First-principles data

PBEsol run on ordered Ba0.5Sr0.5NbO3 (#225) finished: ω_ln = 32.0 meV, electron–phonon coupling constant times mean square phonon energy = 454 meV²
PBEsol run on BaPtSn3 intermetallic (#107) finished: ω_ln = 10.2 meV, electron–phonon coupling constant times mean square phonon energy = 48 meV²
PBEsol run on strontium palladium arsenide SrPd2As2 (#139) finished: ω_ln = 7.7 meV, clean-limit London penetration depth = 52 nm, coherence length ξ of the defect-free superconductor = 341 nm, superconducting gap anisotropy on the Fermi surface = 76 %, electron–phonon coupling constant times mean square phonon energy = 92 meV²
PBEsol run on Ho5Tl3 intermetallic (#12) finished: ω_ln = 6.5 meV, clean-limit London penetration depth = 157 nm, coherence length ξ of the defect-free superconductor = 54 nm, superconducting gap anisotropy on the Fermi surface = 38 %, electron–phonon coupling constant times mean square phonon energy = 50 meV²
PBEsol run on alpha-ThSi2-type LaSi2 finished: ω_ln = 19.6 meV, clean-limit London penetration depth = 46 nm, coherence length ξ of the defect-free superconductor = 260 nm, superconducting gap anisotropy on the Fermi surface = 20 %, electron–phonon coupling constant times mean square phonon energy = 392 meV²
PBEsol run on C15 CaNi2 (#227) finished: ω_ln = 18.8 meV, electron–phonon coupling constant times mean square phonon energy = 82 meV²
PBEsol run on BaRuP (P4/nmm) finished: ω_ln = 14.4 meV, electron–phonon coupling constant times mean square phonon energy = 122 meV²